First-principles data

Crystal & Space group & Case & Functional & Unit-cell edge length a [Å] & Unit-cell parameter c [Å] & Mean dopant-site bond length (CN = 3) [Å] & Atomic volume change ΔΩ/Ω0 [%] \\
\hline
trigonal WMo3S2Te6 & P3m1, no. 156 & Bi replacing Te (site 5 of 6), 1 in 18 & rev-vdW-DF2 & 3.449 & 27.12 & 2.887 & 0.168 \\
AlB2-type yttrium diboride & P6/mmm, no. 191 & P replacing B, 1 in 16 & DFT-r2SCAN & 3.307 & 3.914 & 2.043 & 1.767 \\